Calculated properties

heavily In-doped 4H-SiC (P6_3mc) with 6.25% substitution on the C sublattice (3.0×10²¹ cm⁻³), neutral dopant in a periodic supercell, hexagonal site with 4 Si neighbors, undoped r2SCAN lattice parameters, 3m site symmetry, without SOC
functional: LAK on r2SCAN geometries
remark: not checked against measurements; another form is close in energy, and other methods may prefer it
calculated mean energy of the third-lowest minority-spin impurity band in the gap (above the valence band edge): 2.71 eV
calculated bottom of the third-lowest minority-spin impurity band in the gap (above the valence band edge): 2.23 eV
calculated top of the third-lowest minority-spin impurity band in the gap (above the valence band edge): 3.40 eV
filling of the third-lowest minority-spin impurity band in the gap: 40 %
share on In of the third-lowest minority-spin impurity band in the gap: 31 %
share on In's neighbors of the third-lowest minority-spin impurity band in the gap: 27 %

N-site-doped GaN (P63mc, [Ge]/([Ge]+[N]) = 6.25%, N_Ge = 2.7×10²¹ cm⁻³), periodic dopants in charge state q = 0, undoped lattice parameters from r2SCAN, w/o SOC
functional: LAK on r2SCAN geometries
remark: not checked against measurements; the valence band edge is ill-defined
calculated mean energy of the third-lowest minority-spin impurity band in the gap (above the valence band edge): 1.75 eV
calculated bottom of the third-lowest minority-spin impurity band in the gap (above the valence band edge): 0.97 eV
calculated top of the third-lowest minority-spin impurity band in the gap (above the valence band edge): 2.35 eV
filling of the third-lowest minority-spin impurity band in the gap: 39 %
share on Ge of the third-lowest minority-spin impurity band in the gap: 33 %
share on Ge's neighbors of the third-lowest minority-spin impurity band in the gap: 30 %

heavily Bi-doped 4H-SiC (P6_3mc) with 6.25% substitution on the C sublattice (3.0×10²¹ cm⁻³), neutral dopant in a periodic supercell, hexagonal site with 4 Si neighbors, undoped r2SCAN lattice parameters, 3m site symmetry, without SOC
functional: TASK on r2SCAN geometries
remark: not checked against measurements; another form is close in energy, and other methods may prefer it; the valence band edge is ill-defined
calculated mean energy of the third-lowest minority-spin impurity band in the gap (above the valence band edge): 2.00 eV
calculated bottom of the third-lowest minority-spin impurity band in the gap (above the valence band edge): 1.76 eV
calculated top of the third-lowest minority-spin impurity band in the gap (above the valence band edge): 2.52 eV
filling of the third-lowest minority-spin impurity band in the gap: 29 %
share on Bi of the third-lowest minority-spin impurity band in the gap: 34 %
share on Bi's neighbors of the third-lowest minority-spin impurity band in the gap: 22 %

4H-SiC (P63mc) with Al on 2.78% of the C sites (1.3×10²¹ cm⁻³), periodic array of neutral dopants, site beside 4 Si (quasi-cubic), at the undoped r2SCAN lattice, site symmetry 3m, no spin-orbit coupling
functional: HSE06 on r2SCAN geometries
remark: not checked against measurements; another form is close in energy, and other methods may prefer it
calculated mean energy of the third-lowest minority-spin impurity band in the gap (above the valence band edge): 2.17 eV
calculated bottom of the third-lowest minority-spin impurity band in the gap (above the valence band edge): 2.10 eV
calculated top of the third-lowest minority-spin impurity band in the gap (above the valence band edge): 2.35 eV
filling of the third-lowest minority-spin impurity band in the gap: 25 %
share on Al of the third-lowest minority-spin impurity band in the gap: 20 %
share on Al's neighbors of the third-lowest minority-spin impurity band in the gap: 32 %